Calculated properties

formula  space group  system  functional  remark  result
HfZrO4  Pc  La on Zr's site next to Ta on Hf's site, polar orthorhombic phase, Hf and Zr in alternate (001) planes, charge -1, spin 1/2, about C1 symmetry, nucleus: O with 1 Hf at 2.07 Å, 2 Zr at 2.19 to 2.20 Å and 1 Ta at 2.30 Å, 2.3 Å from the atom with the most spin  r2SCAN on HSE06 geometries  the sign means little, as η is near 1  quadrupole coupling eQVzz/h of ¹⁷O 0.99 MHz
monoclinic Ga₂O₃  -  lithium substituting for gallium complexed with titanium substituting for gallium, charge 0, spin 1/2, on the Ga site with 4 O at a mean 1.84 Å and the Ga site with 6 O at a mean 2.00 Å, about C1 symmetry, nucleus: O with 3 Ga at 1.85 to 2.00 Å, 2.51 Å from the atom with the most spin  r2SCAN on HSE06 geometries  -  quadrupole coupling eQVzz/h of ¹⁷O 2.74 MHz; net spin on the atom (in its Voronoi cell) 0.161 electrons
cubic Y2O3  Ia-3  Ca on Y's site next to Hf on Y's site, charge +1, spin 1/2, on the Y site with 6 O at a mean 2.28 Å and the Y site with 6 O at a mean 2.28 Å, about C1 symmetry, nucleus: O with 3 Y at 2.30 to 2.53 Å and 1 Ca at 2.51 Å, with the most spin  r2SCAN on HSE06 geometries  -  quadrupole coupling eQVzz/h of ¹⁷O -11.8 MHz; net spin on the atom (in its Voronoi cell) 0.640 electrons
monoclinic O₂Zr  -  aluminum substituting for zirconium complexed with a vacancy on the oxygen sublattice, charge +2, spin 1/2, on the O site with 3 Zr at a mean 2.09 Å, about C1 symmetry, nucleus: O with 3 Zr at 2.02 to 2.23 Å, 2.58 Å from the atom with the most spin  r2SCAN on HSE06 geometries  -  quadrupole coupling eQVzz/h of ¹⁷O -1.19 MHz; net spin on the atom (in its Voronoi cell) 0.063 electrons
sapphire (Al₂O₃)  -  carbon substituting for oxygen complexed with germanium substituting for aluminum, charge 0, spin 1/2, about C1 symmetry, nucleus: O with 1 Ge at 1.89 Å and 3 Al at 1.89 to 1.97 Å, 2.92 Å from the atom with the most spin  r2SCAN on HSE06 geometries  -  quadrupole coupling eQVzz/h of ¹⁷O -3.46 MHz; net spin on the atom (in its Voronoi cell) 0.017 electrons
monoclinic HfO2  P21/c  F on O's site next to Si on Hf's site, charge 0, spin 1/2, on the O site with 3 Hf at a mean 2.08 Å, about C1 symmetry, nucleus: O with 3 Hf at 2.09 to 2.16 Å, 2.49 Å from the atom with the most spin  DD-PBE0 on HSE06 geometries  the sign means little, as η is near 1  quadrupole coupling eQVzz/h of ¹⁷O 0.45 MHz
rutile TiO2  P42/mnm  Ru on Ti's site, charge +3, spin 1/2, about Cs symmetry, nucleus: O with 1 Ru at 1.84 Å and 2 Ti at 2.11 to 2.14 Å, 1.84 Å from the atom with the most spin, mean of 4 alike  r2SCAN on HSE06 geometries  -  quadrupole coupling eQVzz/h of ¹⁷O -3.51 MHz; net spin on the atom (in its Voronoi cell) 0.065 electrons
zircon-type HfO₄Si  -  yttrium substituting for hafnium complexed with yttrium substituting for hafnium, charge 0, spin 1, about C2h symmetry, nucleus: O with 1 Si at 1.61 Å, 1 Y at 2.20 Å and 1 Hf at 2.23 Å, 2.91 Å from the atom with the most spin, mean of 4 alike  hybrid DFT (HSE06)  the sign means little, as η is near 1  quadrupole coupling eQVzz/h of ¹⁷O 2.41 MHz; field-gradient asymmetry η 0.94